DFT results

GGA-PBEsol gives a neutral O vacancy (V_O) (next to 2 Ge and 1 Si) in ordered Ge0.5Si0.5O2 (space group Cmmm) (24-site supercell, all Δμ = 0 relative to the elemental phases) a formation energy of 4.80 eV. GGA-PBE predicts that a neutral In vacancy (next to 3 As and 1 Sb) in In3Al2As3Sb2 (space group Cm) (30-atom cell, from the pure elements) has a formation energy of 2.58 eV.